First-principles data

Ge1 Mo1 Si3 V1 (Cm)
functional: WC
density of states N(E) averaged over approximately EF ± 0.2 eV: 0.361 states/eV per atom

Ag1 Cu1 Si1 (F-43m)
functional: PBEsol
elastic-constant Debye temperature TD: 278.3 K